DFT results

Q: What does r2SCAN+rVV10 give for Br3 Cl3 Na2 Sn2(022̄1) surface (R3)?
A: The surface energy is 0.21 J/m2.